Computed values

rhombohedral CuO3V (R3c, no. 161) by r2SCAN+U => rigidity modulus 40 GPa, Young's modulus E 109 GPa
hexagonal CsS6Ta2Ti (P6_3/mcm, no. 193) by DFT (r2SCAN) => B_0 35 GPa